DFT results

DFT-PBEsol gives monoclinic Ge2Si3C3 in Pm (remark: without LO-TO splitting) a highest-frequency Γ mode without LO–TO splitting of 917 cm^-1. DFT-r2SCAN gives SrZn2F6 in P-31m (+2% uniaxial strain along [1-100], other dimensions held) (remark: without LO-TO splitting) a highest-frequency Γ mode without LO–TO splitting of 439 cm^-1. PET-MAD-S 1.6 (machine-learned potential) predicts that tetragonal Sc3GaAlN5 in I4mm (remark: without LO-TO splitting) has a highest-frequency Γ mode without LO–TO splitting of 770 cm^-1. rVV10 gives V2MoTe6 in C2/m (-1.5% uniaxial strain along [010]) (remark: without LO-TO splitting) a highest-frequency Γ mode without LO–TO splitting of 302 cm^-1. r2SCAN+D3(BJ) gives diindium pentatelluride(I) (remark: without LO-TO splitting) a highest-frequency Γ mode without LO–TO splitting of 204 cm^-1. SevenNet-0+D3(BJ) (machine-learned potential) predicts that orthorhombic InGaS2Se in Cmc21 (-0.75% uniaxial strain along [010]) (remark: without LO-TO splitting) has a highest-frequency Γ mode without LO–TO splitting of 344 cm^-1. DFT-r2SCAN gives tetragonal LiHg2GaTe4 in I-42m (remark: without LO-TO splitting) a highest-frequency Γ mode without LO–TO splitting of 300 cm^-1. optB88-vdW gives monoclinic Pb4S2SeTe in Cm (remark: doubtful: it relaxed to a cell whose proportions differ from the given one's by over 8%; without LO-TO splitting) a highest-frequency Γ mode without LO–TO splitting of 191 cm^-1. MACE-MPA-0+D3(BJ) (machine-learned potential) predicts that 1T-hafnium(IV) selenide in P-3m1 (remark: without LO-TO splitting) has a highest-frequency Γ mode without LO–TO splitting of 212 cm^-1. PET-OMAD-S (machine-learned potential) predicts that monoclinic PbCd3Se4 in Cm (remark: without LO-TO splitting) has a highest-frequency Γ mode without LO–TO splitting of 196 cm^-1. LAK gives rock-salt barium monotelluride in Fm-3m (remark: without LO-TO splitting) a highest-frequency Γ mode without LO–TO splitting of 90 cm^-1. MACE-MPA-0+D3(BJ) (machine-learned potential) predicts that rhombohedral CaAgSeCl in R-3m (remark: without LO-TO splitting) has a highest-frequency Γ mode without LO–TO splitting of 259 cm^-1.